We ran LDA on a neutral Au interstitial in Sr2Au3Zn4Al in P-4m2 (30-atom cell) and found that its density of states within about 0.4 eV of the Fermi energy is 0.439 states/eV per atom.

We ran r2SCAN on HfZr$_5$C$_4$N$_2$ in C2/m and found that its average nearest-neighbor distance around Zr (CN = 6) is 2.329 Å and its average nearest-neighbor distance around Hf (CN = 6) is 2.339 Å.